Simulation summary

dissociation of N$_{2}$O into N$_{2}$ and O in the gas phase, parent molecule: nitrous oxide | r²SCAN-D4//ωB97X-D3(BJ) (remark: not checked against measurements) | bond dissociation energy D_0: 2.22 eV
the gas-phase dissociation SnHEt → SnH + C2H5 | CCSD(T)//ωB97X-D3(BJ) (remark: not checked against measurements) | bond dissociation energy D_0: 2.14 eV
dissociation of SiF$_{3}$(NH$_{2}$) into SiF$_{2}$(NH$_{2}$) and F in the gas phase | B2GP-PLYP-D3(BJ)//ωB97X-D3(BJ) (remark: not checked against measurements) | bond dissociation energy D_0: 6.96 eV
the gas-phase dissociation Mo(NMe2)4 → Mo(NMe2)3 + NMe2 | ωB97M-V//ωB97X-D3(BJ) (remark: not checked against measurements) | bond dissociation energy D_0: 2.96 eV
dissociation of SiHCl$_{2}$I into SiCl$_{2}$I and H in the gas phase | r²SCAN-D4//ωB97X-D3(BJ) (remark: not checked against measurements) | bond dissociation energy D_0: 3.54 eV
the gas-phase dissociation GaCl(PH3) → GaCl + PH3 | CCSD(T)//ωB97X-D3(BJ) (remark: not checked against measurements) | bond dissociation energy D_0: 0.11 eV
gas-phase dissociation TiCl3(NHMe) → TiCl2(NHMe) + Cl | ωB97M-V//ωB97X-D3(BJ) (remark: not checked against measurements) | bond dissociation energy D_0: 3.90 eV
gas-phase dissociation GeCl2(OMe2) → GeCl2 + Me2O | B2GP-PLYP-D3(BJ)//ωB97X-D3(BJ) (remark: not checked against measurements) | bond dissociation energy D_0: 0.72 eV
gas-phase dissociation GeCl(OMe) → Ge(OMe) + Cl | ωB97M-V//ωB97X-D3(BJ) (remark: not checked against measurements) | bond dissociation energy D_0: 4.32 eV
the gas-phase dissociation GaEt → Ga + C2H5 | PBE0-D3(BJ)//ωB97X-D3(BJ) (remark: not checked against measurements) | bond dissociation energy D_0: 2.33 eV
loss of SH from Se(SH)$_{2}$ to give Se(SH) in the gas phase | r²SCAN-D4//ωB97X-D3(BJ) (remark: not checked against measurements) | bond dissociation energy D_0: 2.11 eV
the gas-phase dissociation 4-FC6H4NH2 → C6H4F (SMILES Fc1cc[c]cc1) + NH2, parent molecule: 4-fluoroaniline | ωB97M-V//ωB97X-D3(BJ) (remark: not checked against measurements) | bond dissociation energy D_0: 4.47 eV
dissociation of SnFBr into SnF and Br in the gas phase | CCSD(T)//ωB97X-D3(BJ) (remark: not checked against measurements) | bond dissociation energy D_0: 3.44 eV
gas-phase dissociation ZrMeCl2 → ZrMeCl + Cl | ωB97M-V//ωB97X-D3(BJ) (remark: not checked against measurements; a ground state's spin is unsure) | bond dissociation energy D_0: 5.41 eV
dissociation of SiF$_{2}$ClI into SiF$_{2}$Cl and I in the gas phase | B2GP-PLYP-D3(BJ)//ωB97X-D3(BJ) (remark: not checked against measurements) | bond dissociation energy D_0: 3.26 eV
the gas-phase dissociation CrO2Br → CrOBr + O | CCSD(T)//ωB97X-D3(BJ) (remark: not checked against measurements; some of this molecule's thresholds have a large triples correction; spin-contaminated) | bond dissociation energy D_0: 4.79 eV
the gas-phase dissociation InH2(NEtMe) → InH(NEtMe) + H | r²SCAN-D4//ωB97X-D3(BJ) (remark: not checked against measurements) | bond dissociation energy D_0: 2.90 eV
gas-phase dissociation MoCl(PMe3)2 → MoCl(PMe3) + PMe3 | B2GP-PLYP-D3(BJ)//ωB97X-D3(BJ) (remark: not checked against measurements) | bond dissociation energy D_0: 1.19 eV
gas-phase dissociation Ta(NtBu)F2 → Ta(NtBu)F + F | r²SCAN-D4//ωB97X-D3(BJ) (remark: not checked against measurements) | bond dissociation energy D_0: 6.75 eV
gas-phase dissociation Ir(C5Me5)(CO) → Ir(C5Me5) + CO | B2GP-PLYP-D3(BJ)//ωB97X-D3(BJ) (remark: not checked against measurements; a ground state's spin is unsure) | bond dissociation energy D_0: 3.08 eV
Au(PF$_{3}$) → Au + PF$_{3}$ (gas phase) | CCSD(T)//ωB97X-D3(BJ) (remark: not checked against measurements) | bond dissociation energy D_0: 0.75 eV
dissociation of SeO$_{2}$F into SeO$_{2}$ and F in the gas phase | ωB97M-V//ωB97X-D3(BJ) (remark: not checked against measurements) | bond dissociation energy D_0: 1.81 eV
gas-phase dissociation HfCl2(OMe) → HfCl(OMe) + Cl | B2GP-PLYP-D3(BJ)//ωB97X-D3(BJ) (remark: not checked against measurements; the spin-orbit correction may lower a closed shell slightly too much) | bond dissociation energy D_0: 5.10 eV
gas-phase dissociation ZnCl(OMe) → ZnCl + OCH3 | PBE0-D3(BJ)//ωB97X-D3(BJ) (remark: not checked against measurements) | bond dissociation energy D_0: 3.25 eV
the gas-phase dissociation MoH2Cl2 → MoHCl2 + H | CCSD(T)//ωB97X-D3(BJ) (remark: not checked against measurements) | bond dissociation energy D_0: 2.49 eV
dissociation of gaseous CrCl into Cr and Cl atoms | PBE0-D3(BJ)//ωB97X-D3(BJ) (remark: not checked against measurements) | bond dissociation energy D_0: 3.76 eV
the gas-phase dissociation TeMe(SMe) → TeMe + SMe | CCSD(T)//ωB97X-D3(BJ) (remark: not checked against measurements) | bond dissociation energy D_0: 2.12 eV
the gas-phase dissociation InH(NEt2) → InH + NEt2 | CCSD(T)//ωB97X-D3(BJ) (remark: not checked against measurements) | bond dissociation energy D_0: 1.10 eV
the gas-phase dissociation AlMe3(thf) → AlMe3 + THF, thf: tetrahydrofuran | r²SCAN-D4//ωB97X-D3(BJ) (remark: not checked against measurements) | bond dissociation energy D_0: 0.97 eV
the gas-phase dissociation RhCp(CO)(PMe3) → RhCp(PMe3) + CO | ωB97M-V//ωB97X-D3(BJ) (remark: not checked against measurements; far from the other functionals; a ground state's spin is unsure) | bond dissociation energy D_0: 2.34 eV
gas-phase dissociation SeH(NHMe) → Se(NHMe) + H | B2GP-PLYP-D3(BJ)//ωB97X-D3(BJ) (remark: not checked against measurements) | bond dissociation energy D_0: 2.65 eV
loss of NH$_{2}$ from TiF(NH$_{2}$) to give TiF in the gas phase | r²SCAN-D4//ωB97X-D3(BJ) (remark: not checked against measurements) | bond dissociation energy D_0: 3.95 eV